gas-phase protolysis RuCp2 + CH3CH2OH → Ru(CH3CH2O)Cp + CpH by transition-state theory with Eckart tunneling on PBE0-D3(BJ)//ωB97X-D3(BJ) (remark: the same calculation in ωB97M-V missed its lab check on rates) -> log10 rate constant (cm3 molecule-1 s-1, 100 °C, high-P limit) -42.5, log10 rate constant (cm3 molecule-1 s-1, 200 °C, high-P limit) -35.4, log10 rate constant (cm3 molecule-1 s-1, 300 °C, high-P limit) -31.5, log10 rate constant (cm3 molecule-1 s-1, 400 °C, high-P limit) -28.8
perovskite-structured GdScO₃, (110) film at -2% biaxial strain, space group Pnma by r²SCAN+rVV10 (remark: not checked against measurements) -> average Gd bond length 2.364 Å, shortest Gd–X bond (X = any bonded atom) 2.240 Å, effective number of neighbours coordinating gadolinium 6.2, largest gadolinium shift from the ideal position 0.37 Å, average Sc bond length 2.088 Å, shortest Sc–X bond (X = any bonded atom) 2.074 Å
bixbyite In₂O₃ [Ia3̄, No. 206], nitrogen-on-oxygen substitution paired with a titanium-on-indium substitution (N_O–Ti_In), charge +3, spin 1/2, on the In site with 6 O at a mean 2.19 Å, about C1 symmetry, nucleus: O with 4 In at 2.09 to 2.30 Å, 3.24 Å from the atom with the most spin by HSE06 -> ¹⁷O A-tensor eigenvalue of smallest magnitude -0.39 MHz, ¹⁷O principal hyperfine coupling constant (middle by magnitude) -0.50 MHz, largest-magnitude principal value of the ¹⁷O hyperfine tensor -6.49 MHz, core spin-polarisation contribution to A_iso(¹⁷O) 1.57 MHz
amorphous Al₂O₃ surface at a coverage of 7.2 F atoms per nm², surface Al atom (bonded to F and 4 O, and to Cl of the adsorbate; 1.9 Å below the adsorbate-free surface's top heavy atom) beside intact adsorbed SiHCl3, coverage 0.90 per nm² by r²SCAN ΔSCF on r²SCAN+rVV10 geometries (remark: its lab check passed, but had no case like this; one small patch, and a learned potential made the glass; the surface is metastable, as it has a lower form; at best metastable, as a reacted form is lower) -> binding energy offset of the aluminum 2p3/2 photoemission peak from the substrate's own peak 0.75 eV, initial-state Al 2p3/2 chemical shift referenced to the substrate signal 0.72 eV, final-state term of ΔEB(Al 2p3/2) relative to the substrate peak 0.03 eV
α-Ge, substitutional bismuth impurity paired with a substitutional carbon impurity (Bi_Ge–C_Ge), net spin 1 μB at charge 0 and 0 μB at charge -1 by r2SCAN (remark: one charge would lose its carrier to a band; such energies were too low in their lab check) -> vertical optical ionization energy, electron to the conduction band, initial charge state -1 0.07 eV, classical (Franck-Condon) emission energy for radiative hole capture at charge -1 0.37 eV
sphalerite-structure GaN:(Zn,W) with 37.5 at.% Zn and 12.5 at.% W relative to all cations, stress-free, one quasi-random Ga24Zn18W6N48 cell by HSE06 on r²SCAN+rVV10 geometries (remark: this method missed its lab check) -> theoretical bandgap (counting any defect levels) 1.42 eV
reaction of adsorbed N₂H₄ with adsorbed I to form adsorbed NH₂NH and HI on the N-terminated (101̄1) surface of ε-TaN by r²SCAN+rVV10//rev-vdW-DF2 (remark: not checked against measurements) -> reaction energy relative to isolated adsorbed species, without coadsorbate interactions 1.18 eV
heavily Se-doped GaAlAs₂ (P-4m2) with 1.56% substitution on the As sublattice (3.4×10²⁰ cm⁻³), ordered alloy, periodic array of neutral dopants, at the undoped r2SCAN lattice, no spin-orbit coupling by LAK on r²SCAN geometries (remark: not checked against measurements) -> energy separation of the Γ valley from the lowest conduction band minimum in the undoped crystal 0.144 eV, change in Γ-valley energy upon doping, measured from the conduction band edge -0.014 eV, undoped-host energy of the Γ–M conduction valley 0.94 of the way from Γ toward M, measured from the CBM 0.248 eV, change on doping in the energy of the conduction valley at 0.94 of the way from Γ to M relative to the band edge 0.019 eV
elementary step C₂H₅* → CH₃* + CH₂* on RuAl(110) with mixed Al/Ru termination by optB88-vdW//rev-vdW-DF2 (remark: not checked against measurements) -> reaction energy relative to isolated adsorbed species, without coadsorbate interactions 0.12 eV
amorphous Ga-Zn oxide (Ga:Zn = 1:1), O atom (bonded to 2 Ga and 2 Zn; to 2 Ga and 1 Zn without the defect; 2.90 Å from the defect) at interstitial H (charge +1; as a hydroxyl; nearest metals Zn at 2.5 Å, Ga at 2.5 Å, Zn at 2.5 Å, Zn at 2.6 Å and Ga at 2.8 Å) by LAK on r²SCAN geometries (remark: such values missed their lab check; a learned potential made the glass; includes a lasting rearrangement of the glass) -> C_Q (e²qQ/h) of ¹⁷O -2.48 MHz
one Si atom on isolated graphene with one C6 ring removed and the dangling bonds of its 6 rim carbons each saturated by one F, where it lands by r²SCAN+rVV10 -> distance from the centre plane of the sheet 1.85 Å, Bader charge q on the Si atom 1.11 e, site-projected magnetic moment of Si inside its PAW sphere 0.00 μB, nearest-neighbour Si(guest)–C(sheet) separation 1.82 Å, largest shift in position of a sheet atom 0.48 Å, net spin magnetic moment μs 0.00 μB
amorphous InGaZnO₄ with a surface OH density of 6.9 nm⁻², band of the rock of CH3 bonded to Al (the lower in wavenumber of 2 such; 2 modes per cell) at the reacting site after the step O-H* + AlMe3 → O-AlMe2* + CH4, 1.2 nm² cell by r²SCAN+rVV10 (remark: such values missed their lab check in r2SCAN+rVV10; one small patch, and a learned potential made the glass; the product may have lower forms) -> intensity-weighted average harmonic wavenumber 602 cm⁻¹, harmonic frequency of the deuterated isotopologue (D replacing H) 458 cm⁻¹
N substituting for O near the a-HfO₂/a-In₃GaZn₂O₈ interface, 0.5 Å into the amorphous HfO2 from interface 1, at a site bonded to 2 Hf + 1 In + 1 Zn, Fermi level at the VBM of amorphous In3GaZn2O8, against N2 molecules and O2 molecules by HSE06 (remark: one site in one model; includes a wider rearrangement of the stack; not checked against measurements) -> ΔHf (q = +1) 3.41 eV
hexagonal GaN, calcium-on-gallium substitution paired with the lithium interstitial (Ca_Ga–Liᵢ), charge +1, spin 1/2, about Cs symmetry, nucleus: Ga with 4 N at 1.92 to 1.96 Å, 1.96 Å from the atom with the most spin, mean of 2 alike by HSE06 (remark: the isotropic part lacks core polarization) -> ⁶⁹Ga isotropic hyperfine coupling -90.4 MHz, axial hyperfine coupling constant b of ⁶⁹Ga (with A∥ = a + 2b) -1.41 MHz
V_O–2H cluster near the SiO₂/4H-SiC(112̄0) heterointerface, 0.6 Å into the amorphous SiO2 from interface 1 by HISS (remark: one site in one model; the passivant doesn't stay bonded at the defect; the defect moves or rebonds away from this site; the same calculation in HSE06 missed its lab check) -> position of the +1/0 charge transition level relative to the valence-band maximum of 4H-SiC 1.51 eV
TiN(001)/a-Al₂O₃/TiN(001) stack with 5.2 extra O atoms per nm², N atom (bonded to 5 Ti at 2.04 to 2.20 Å; 2.3 Å from the defect's centre; in the electrode's outer plane) at Si on Al's site (2.2 Å into the amorphous Al2O3 from the electrode's outer plane) in a stack by LAK ΔSCF on r²SCAN geometries (remark: atoms' shifts narrowly missed their lab check; one small model of the interface; the stack has a lower, rebuilt form) -> N 1s core-level shift relative to the same atom in the defect-free structure 0.06 eV